We ran DFT (r2SCAN) on ZnSrOSe in P6_3mc, no. 186 and found that its Frohlich constant for electrons is 1.05, its polaronic binding energy of a conduction electron is 39 meV, its e⁻ polaron eff. mass is 0.26 mₑ, its Frohlich coupling strength for holes is 2.03, its hole-polaron binding energy E_b is 77 meV and its polaron mass for holes is 1.5 mₑ.
When Hf3Sr4O10 in I4/mmm, no. 139 is calculated with DFT (r2SCAN), the Frohlich constant for electrons is 3.40, the polaronic binding energy of a conduction electron is 191 meV, the e⁻ polaron eff. mass is 1.5 mₑ and the mean polar LO phonon energy is 54 meV.